NaZnP (P6$_3$/mmc) was studied in the relaxation of a second structure type (r2SCAN), where its E$_g$^DFT (half-Heusler) equals 1.08 eV.